| formula | space group | method | result |
|---|---|---|---|
| Sc₅Ti₄N₇ | C2/m | r2SCAN | ρ 4.49 g/cm3; energy relative to the most stable decomposition products 30 meV per atom; E_coh 6.40 eV atom⁻¹; DOS(E_F) 0.28 per eV per atom |
| BiW2Se2S2BrCl2 | P1 | r2SCAN | enthalpy of formation -0.85 eV atom⁻¹ |
| Sr₂TeSe | R3̄m | r2SCAN+rVV10 | ρ 4.72 g/cm3; energy relative to the most stable decomposition products 17 meV per atom; E_coh 4.47 eV atom⁻¹ |
| ScSb₅O₁₄ | P1̄ | r2SCAN | shear modulus 93 GPa; elastic modulus (E) 234 GPa |